Computed values

Task: estimate the r²SCAN result for Ti2RhPtAl2 (P-6m2).
Answer: Ti 3d partial density of states at the Fermi level per eV per Ti atom 0.92, Rh 4d partial density of states at the Fermi level per eV per Rh atom 0.38, Pt 5d partial density of states at the Fermi level per eV per Pt atom 0.23 and Al 3p partial density of states at the Fermi level per eV per Al atom 0.34

Task: estimate the r²SCAN result for MgIn2Ga2 (P4/mbm).
Answer: In 5s partial density of states at the Fermi level per eV per In atom 0.15, In 5p partial density of states at the Fermi level per eV per In atom 0.34, Ga 4s partial density of states at the Fermi level per eV per Ga atom 0.090 and Ga 4p partial density of states at the Fermi level per eV per Ga atom 0.38

Task: estimate the r²SCAN result for Sc4TiAl (Cmmm).
Answer: Sc 3d partial density of states at the Fermi level per eV per Sc atom 1.08, Ti 3d partial density of states at the Fermi level per eV per Ti atom 0.71 and Al 3p partial density of states at the Fermi level per eV per Al atom 0.21

Task: estimate the r²SCAN result for La2CoPdN (P4/mmm).
Answer: La 5d partial density of states at the Fermi level per eV per La atom 0.36, La 4f partial density of states at the Fermi level per eV per La atom 0.047, Co 3d partial density of states at the Fermi level per eV per Co atom 0.46, Pd 4d partial density of states at the Fermi level per eV per Pd atom 0.093 and N 2p partial density of states at the Fermi level per eV per N atom 0.036

Task: estimate the r²SCAN result for CoAlSi (P21/m).
Answer: Co 3d partial density of states at the Fermi level per eV per Co atom 0.78, Al 3p partial density of states at the Fermi level per eV per Al atom 0.29 and Si 3p partial density of states at the Fermi level per eV per Si atom 0.25

Q: What does r²SCAN give for Ba2PdCu2 (C2/m)?
A: The Ba 5d partial density of states at the Fermi level per eV per Ba atom is 0.60, the Pd 4d partial density of states at the Fermi level per eV per Pd atom is 0.14 and the Cu 3d partial density of states at the Fermi level per eV per Cu atom is 0.063.

Q: What does r²SCAN give for Mg4RhAu3 (P4/mmm)?
A: The Rh 4d partial density of states at the Fermi level per eV per Rh atom is 0.41 and the Au 5d partial density of states at the Fermi level per eV per Au atom is 0.047.

Q: What does r²SCAN give for ZrNiRuGa (F-43m)?
A: The Zr 4d partial density of states at the Fermi level per eV per Zr atom is 0.49, the Ni 3d partial density of states at the Fermi level per eV per Ni atom is 0.77, the Ru 4d partial density of states at the Fermi level per eV per Ru atom is 0.57, the Ga 4s partial density of states at the Fermi level per eV per Ga atom is 0.020 and the Ga 4p partial density of states at the Fermi level per eV per Ga atom is 0.29.

Q: What does r²SCAN give for Li3La3InSi2 (P-62m)?
A: The La 5d partial density of states at the Fermi level per eV per La atom is 0.29, the La 4f partial density of states at the Fermi level per eV per La atom is 0.041, the In 5s partial density of states at the Fermi level per eV per In atom is 0.015, the In 5p partial density of states at the Fermi level per eV per In atom is 0.96 and the Si 3p partial density of states at the Fermi level per eV per Si atom is 0.20.

Task: estimate the r²SCAN result for HfZrNi (Cm).
Answer: Hf 5d partial density of states at the Fermi level per eV per Hf atom 0.87, Zr 4d partial density of states at the Fermi level per eV per Zr atom 0.95 and Ni 3d partial density of states at the Fermi level per eV per Ni atom 0.39

Task: estimate the r²SCAN result for PdRhTiSe4 (Cm).
Answer: Pd 4d partial density of states at the Fermi level per eV per Pd atom 0.84, Rh 4d partial density of states at the Fermi level per eV per Rh atom 0.47, Ti 3d partial density of states at the Fermi level per eV per Ti atom 0.80 and Se 4p partial density of states at the Fermi level per eV per Se atom 0.33

Q: What does r²SCAN give for Sr2Ir3Sn (R-3m)?
A: The Sr 4d partial density of states at the Fermi level per eV per Sr atom is 0.16, the Ir 5d partial density of states at the Fermi level per eV per Ir atom is 0.85, the Sn 5s partial density of states at the Fermi level per eV per Sn atom is 0.079 and the Sn 5p partial density of states at the Fermi level per eV per Sn atom is 0.28.

Task: estimate the r²SCAN+rVV10 result for La4YBi5 (I4/m).
Answer: La 5d partial density of states at the Fermi level per eV per La atom 0.090, La 4f partial density of states at the Fermi level per eV per La atom 0.023, Y 4d partial density of states at the Fermi level per eV per Y atom 0.073, Bi 6s partial density of states at the Fermi level per eV per Bi atom 0.00 and Bi 6p partial density of states at the Fermi level per eV per Bi atom 0.066

Task: estimate the r²SCAN result for U2Mo3Si4 (P21/c).
Answer: U 6d partial density of states at the Fermi level per eV per U atom 0.21, U 5f partial density of states at the Fermi level per eV per U atom 1.40, Mo 4d partial density of states at the Fermi level per eV per Mo atom 0.66 and Si 3p partial density of states at the Fermi level per eV per Si atom 0.079

Task: estimate the r²SCAN result for Sr4Cu3Al (Pmm2).
Answer: Sr 4d partial density of states at the Fermi level per eV per Sr atom 0.72, Cu 3d partial density of states at the Fermi level per eV per Cu atom 0.072 and Al 3p partial density of states at the Fermi level per eV per Al atom 1.06

Q: What does r²SCAN give for Ni2CrS4 (Imma)?
A: The Ni 3d partial density of states at the Fermi level per eV per Ni atom is 0.57, the Cr 3d partial density of states at the Fermi level per eV per Cr atom is 0.25 and the S 3p partial density of states at the Fermi level per eV per S atom is 0.25.

Task: estimate the r²SCAN result for Nb2AsP (Imm2).
Answer: Nb 4d partial density of states at the Fermi level per eV per Nb atom 0.17, As 4s partial density of states at the Fermi level per eV per As atom 0.001, As 4p partial density of states at the Fermi level per eV per As atom 0.023 and P 3p partial density of states at the Fermi level per eV per P atom 0.022

Task: estimate the r²SCAN result for Ni4In3Ga2 (C2/m).
Answer: Ni 3d partial density of states at the Fermi level per eV per Ni atom 0.43, In 5s partial density of states at the Fermi level per eV per In atom 0.047, In 5p partial density of states at the Fermi level per eV per In atom 0.29, Ga 4s partial density of states at the Fermi level per eV per Ga atom 0.074 and Ga 4p partial density of states at the Fermi level per eV per Ga atom 0.20

Q: What does r²SCAN give for Sc2NiIr3 (R-3m)?
A: The Sc 3d partial density of states at the Fermi level per eV per Sc atom is 0.53, the Ni 3d partial density of states at the Fermi level per eV per Ni atom is 0.81 and the Ir 5d partial density of states at the Fermi level per eV per Ir atom is 0.65.

Q: What does r²SCAN give for MnAu5Al2 (Pbam)?
A: The Mn 3d partial density of states at the Fermi level per eV per Mn atom is 0.29, the Au 5d partial density of states at the Fermi level per eV per Au atom is 0.058 and the Al 3p partial density of states at the Fermi level per eV per Al atom is 0.26.

Q: What does r²SCAN give for ScPt5Ge (P4/mmm)?
A: The Sc 3d partial density of states at the Fermi level per eV per Sc atom is 0.12, the Pt 5d partial density of states at the Fermi level per eV per Pt atom is 0.29, the Ge 4s partial density of states at the Fermi level per eV per Ge atom is 0.027 and the Ge 4p partial density of states at the Fermi level per eV per Ge atom is 0.13.

Q: What does r²SCAN give for La8Cu2In (C2/m)?
A: The La 5d partial density of states at the Fermi level per eV per La atom is 0.80, the La 4f partial density of states at the Fermi level per eV per La atom is 0.090, the Cu 3d partial density of states at the Fermi level per eV per Cu atom is 0.077, the In 5s partial density of states at the Fermi level per eV per In atom is 0.025 and the In 5p partial density of states at the Fermi level per eV per In atom is 0.38.

Task: estimate the r²SCAN result for PaPt6In (P4/mmm).
Answer: Pa 6d partial density of states at the Fermi level per eV per Pa atom 0.018, Pa 5f partial density of states at the Fermi level per eV per Pa atom 0.10, Pt 5d partial density of states at the Fermi level per eV per Pt atom 0.022, In 5s partial density of states at the Fermi level per eV per In atom 0.007 and In 5p partial density of states at the Fermi level per eV per In atom 0.098

Q: What does r²SCAN give for Ca5Sn3H (I4/mcm)?
A: The Ca 3d partial density of states at the Fermi level per eV per Ca atom is 0.44, the Sn 5s partial density of states at the Fermi level per eV per Sn atom is 0.003, the Sn 5p partial density of states at the Fermi level per eV per Sn atom is 1.13 and the H 1s partial density of states at the Fermi level per eV per H atom is 0.003.

Q: What does r²SCAN give for ScZrFeSi2 (C2/m)?
A: The Sc 3d partial density of states at the Fermi level per eV per Sc atom is 0.43, the Zr 4d partial density of states at the Fermi level per eV per Zr atom is 0.60, the Fe 3d partial density of states at the Fermi level per eV per Fe atom is 0.71 and the Si 3p partial density of states at the Fermi level per eV per Si atom is 0.10.

Task: estimate the r²SCAN result for Cu4AuZn3 (Pmma).
Answer: Cu 3d partial density of states at the Fermi level per eV per Cu atom 0.081, Au 5d partial density of states at the Fermi level per eV per Au atom 0.071 and Zn 3d partial density of states at the Fermi level per eV per Zn atom 0.007

Task: estimate the r²SCAN result for AgSe3 (I4/mmm).
Answer: Ag 4d partial density of states at the Fermi level per eV per Ag atom 0.068 and Se 4p partial density of states at the Fermi level per eV per Se atom 0.26

Task: estimate the r²SCAN result for BaSrCa2Au4 (R-3m).
Answer: Ba 5d partial density of states at the Fermi level per eV per Ba atom 0.92, Sr 4d partial density of states at the Fermi level per eV per Sr atom 0.69, Ca 3d partial density of states at the Fermi level per eV per Ca atom 0.53 and Au 5d partial density of states at the Fermi level per eV per Au atom 0.034

Task: estimate the r²SCAN result for Ni15Al4Si (P4/mmm).
Answer: Ni 3d partial density of states at the Fermi level per eV per Ni atom 0.65, Al 3p partial density of states at the Fermi level per eV per Al atom 0.14 and Si 3p partial density of states at the Fermi level per eV per Si atom 0.17

Task: estimate the r²SCAN result for CrRh4ZnGa2 (P4/mmm).
Answer: Cr 3d partial density of states at the Fermi level per eV per Cr atom 1.46, Rh 4d partial density of states at the Fermi level per eV per Rh atom 0.78, Zn 3d partial density of states at the Fermi level per eV per Zn atom 0.009, Ga 4s partial density of states at the Fermi level per eV per Ga atom 0.020 and Ga 4p partial density of states at the Fermi level per eV per Ga atom 0.11

Q: What does r²SCAN+rVV10 give for Rb3Ag4Br9 (R-3m)?
A: The Ag 4d partial density of states at the Fermi level per eV per Ag atom is 0.30 and the Br 4p partial density of states at the Fermi level per eV per Br atom is 0.29.

Task: estimate the r²SCAN result for Pt12ZnGa3 (P4/mmm).
Answer: Pt 5d partial density of states at the Fermi level per eV per Pt atom 0.84, Zn 3d partial density of states at the Fermi level per eV per Zn atom 0.015, Ga 4s partial density of states at the Fermi level per eV per Ga atom 0.17 and Ga 4p partial density of states at the Fermi level per eV per Ga atom 0.12